Simulation summary

compound & symmetry & method & remark & ΔE_mix vs. Fm-3m TiN and Fm-3m HfN [meV/atom] \\
\hline
tetragonal HfTiN2 & P4/mmm & PBEsol & doubtful: it includes the strain energy of another functional's geometry & 39.28 \\